DFT results

DFT (PBEsol) gives an O dopant on a F site (2-fold site) in rubidium titanium fluoride (Rb2TiF5) [No. 123] (1-in-20 replacement) a DOS near EF (about ±0.4 eV) of 0.299 states/eV per atom, a near-EF spin polarization of 94.00 %, a net spin magnetic moment per cell of 3 μ_B and a largest atomic spin magnetic moment of 0.669 μ_B.